Calculated properties

Formula & Symmetry & Case & Method & Remark & Result \\
\hline
cubic Cs$_{2}$HgF$_{6}$ & #225 & neutral F monovacancy (VF), 36-atom cell & r²SCAN & - & density of states within about 0.4 eV of the Fermi level 0.590 states/eV per atom \\
orthorhombic Ti$_{6}$CO$_{2}$ & #58 & - & HSE & - & theoretical band gap 0.00 eV \\
hexagonal Cu$_{3}$Sn$_{2}$Bi & #194 & In-on-Sn substitution (InSn), 1 in 12 & r2SCAN+SOC & - & substitution energy -0.14 eV \\
zircon-type ScAsO4 & I41/amd & neutral As vacancy, 36-atom cell, from the pure elements & WC & doubtful: it includes the strain energy of another functional's geometry & formation energy 6.83 eV \\
epsilon-indium monoselenide & - & isolated sheet, 1 layer & PBEsol+D3(BJ) & - & ionization energy 5.97 eV \\
(110)-oriented zircon-type thulium vanadate surface & - & 5.0 Å film & HSE & - & electron affinity 4.07 eV \\
trigonal Y$_{3}$IrRhPtZn$_{3}$ & #143 & - & GGA-PBEsol & - & density of states within about 0.4 eV of the Fermi level 0.548 states/eV per atom \\
tetragonal AuAsO$_{4}$ & #82 & neutral As monovacancy (VAs), 48-atom cell & PBEsol+SOC & doubtful: the moment doesn't fit the electron count, so bands are partly filled on this k-mesh & net spin moment of the cell 4.839 μB; largest spin moment on one atom 0.784 μB; largest orbital moment on one atom, in size 0.011 μB \\
(010)-oriented orthorhombic RbH$_{2}$OF surface & #62 & 4.1 Å film & HSE & doubtful: the cells may differ in a second way, such as a distortion that only some of them made, so their differences needn't come from the stated change & electron affinity 0.85 eV \\
Y$_{5}$InTe$_{4}$ & - & (001)-oriented film, about 9 Å thick (on the ordered crystal's own axes), with Al for the outermost In & r²SCAN & - & work function 3.11 eV \\
orthorhombic Sc$_{2}$Zn$_{3}$In$_{3}$ & #47 & Nb-on-Sc substitution (NbSc), 12.5% Nb & HSE & - & density of states within about 0.4 eV of the Fermi level 0.337 states/eV per atom \\
Sr2ZnPAs & Cmc21 & (100) surface, 4.2 Å film & optB88-vdW & doubtful: it includes the strain energy of another functional's geometry & surface energy 0.91 J/m2 \\
MnZn2WO6 & R3 & - & HSE & not the ground state & lattice constant a 5.241 Å; lattice constant c 14.04 Å \\
orthorhombic Ir$_{2}$Si & #62 & Mn-on-Si substitution (MnSi), 1 in 8 & MACE-MPA-0 (machine-learned potential) & - & substitution energy 1.28 eV \\
tetragonal ordered Y$_{4}$Ge$_{2.5}$Sn$_{0.5}$ & #82 & Sb-on-Ge substitution (SbGe) (site 1 of 2), 1 in 10 & r²SCAN & - & substitution energy -0.32 eV \\
orthorhombic WPt$_{2}$ & #71 & Sn-on-Pt substitution (SnPt), 1 in 18 & PET-MAD-S 1.6 (machine-learned potential) & - & substitution energy 1.51 eV \\